{"formula": "monoclinic TiPt₃Si₄", "sg": "Pm", "xc": "r2SCAN+rVV10", "density of states within about 0.2 eV of the Fermi energy [states/eV per atom]": 0.497}
{"formula": "tetragonal Cd₂SSe", "sg": "P4̄m2", "xc": "Stillinger-Weber (force field)", "volume per atom [Å³/atom]": 26.2}
{"formula": "tetragonal Rb₂PbCdCl₆", "sg": "P4/mmm", "case": "pressurized to 4.5 GPa", "xc": "DFT (PBEsol)", "volume change [%]": -11.36}
{"formula": "rhombohedral In₄AlN₅", "sg": "R3m", "xc": "MACE-MPA-0 (machine-learned potential)", "remark": "without LO-TO splitting", "ω_max(Γ) [cm-1]": 719}
{"formula": "orthorhombic In₃AlP₂As₂", "sg": "Pmm2", "case": "(001) plane strained biaxially by +3%, remaining dimensions unchanged", "xc": "DFT (PBE)", "remark": "doubtful: the gap is so narrow that the bands may be crossed or inverted", "calculated electronic band gap [eV]": 0.09}
{"formula": "In2O3", "sg": "R-3", "xc": "DFT (PBEsol)", "density ρ [g/cc]": 6.818, "mean NN distance [angstrom]": 2.126, "unit-cell edge length a [angstrom]": 5.555, "c-axis lattice parameter [angstrom]": 15.18, "⟨dNN⟩ (In site, 6-fold coordination) [angstrom]": 2.204, "expt.": "In2O3 (phase not stated): density 7.179 g/cm³ (cubic)"}
{"formula": "CuPt-ordered Ga2AsSb", "sg": "R3m", "xc": "DFT (r2SCAN)", "density of states within about 0.2 eV of the Fermi energy [states/eV per atom]": 0.016}
{"formula": "tetragonal YSc₂InN₄", "sg": "I4̄m2", "case": "biaxial ε∥ = -1.2%, (110) plane", "xc": "DFT (PBE)", "unit-cell edge length a [angstrom]": 4.667, "c-axis lattice parameter [angstrom]": 9.225, "density ρ [g/cc]": 5.780, "mean NN distance [angstrom]": 2.244, "distance from scandium to the closest atom in its first coordination shell [angstrom]": 2.201, "maximum first-shell bond length around scandium [angstrom]": 2.336}
{"formula": "PdAg5Sn2", "sg": "Pmm2", "case": "+3% biaxial strain in the (100) plane", "xc": "DFT (PBE)", "unit-cell edge length a [angstrom]": 4.660, "b-axis length [angstrom]": 6.149, "c-axis lattice parameter [angstrom]": 5.427, "density ρ [g/cc]": 9.433, "mean NN distance [angstrom]": 2.887, "distance from palladium to the closest atom in its first coordination shell [angstrom]": 2.813}
{"formula": "HgPI", "sg": "R3m", "xc": "PBE+D4", "remark": "doubtful: it includes the strain energy of another functional's geometry", "formation energy [eV per atom]": -0.02}
{"formula": "hexagonal GaYN₂", "sg": "P6̄m2", "xc": "PET-OMat-S (machine-learned potential)", "lowest zone-center optical phonon frequency (negative if imaginary) [cm-1]": -264.1}
{"formula": "tetragonal PbTiO₂Te", "sg": "P4mm", "xc": "DFT (PBEsol)", "Debye temperature from elastic constants [K]": 278.0}
{"formula": "tetragonal Bi₂VPO₈", "sg": "I4̄", "xc": "PET-OMAD-S (machine-learned potential)", "lowest zone-center optical phonon frequency (negative if imaginary) [cm-1]": 74.66}
{"formula": "trigonal Ag₂ZnIn₂S₅", "sg": "P3m1", "case": "biaxial ε∥ = +3%, (0001) plane", "xc": "PBE+D3(BJ)", "out-of-plane strain normal to (0001) [%]": -3.079}
{"formula": "trigonal CoAl₂", "sg": "P3̄m1", "case": "pressurized to 4 GPa", "xc": "optB88-vdW", "calculated electronic band gap [eV]": 0.00}
{"formula": "orthorhombic LiFeSbO₄", "sg": "Pnma", "xc": "PET-OMat-S (machine-learned potential)", "remark": "not the ground state", "volume per atom [Å³/atom]": 12.7}